Calculations on the W/O/W sandwich with bcc (110) leads and an O coverage of 45.8 atoms/nm² (listed from the bottom up, close-packed rows parallel) with r²SCAN + Landauer transport (remark: this method missed its lab check on sharp joins of pure metals; an idealized interface; tunneling, so only an order of magnitude; a lower structure may exist) yield a specific resistance of 150 fΩ m², a mean electron reflection probability of 99.2 % and a Landauer conductance per area of 0.006629 ×10¹⁵ S/m².